{"formula": "Na2O (sodium oxide)", "sg": "P-3m1, no. 164", "xc": "DFT-PBEsol", "energy relative to the R-3m phase [meV/atom]": 59.32}
{"formula": "P (phosphorus)", "sg": "R-3m, no. 166", "case": "C2/m before relaxation", "xc": "PET-OMat-S (machine-learned potential)", "remark": "doubtful: it includes the strain energy of another functional's geometry", "energy relative to the R-3m phase [meV/atom]": -0.01}